Simulation summary

formula & space group & method & bulk/shear modulus ratio & vl [km s⁻¹] & transverse sound velocity [km s⁻¹] & Debye-averaged speed of sound [km s⁻¹] & T_Debye [K] & κ_min [W/m-K] \\
\hline
CoRh₂Se₄ & #12 & r2SCAN meta-GGA & 2.02 & 4.35 & 2.38 & 2.65 & 298 & 0.72 \\